We ran r2SCAN on TiS (P63/mmc) and found that its room-temperature resistivity is 51.9 μΩ cm.